DFT results

According to SevenNet-0 (machine-learned potential), CdSnSi2O6 (space group C2/c) has a volume of 13.3 A^3/atom. At the PBEsol level, Au2ZnSnTe4 (space group I-42m) shows a volume of 30.9 A^3/atom.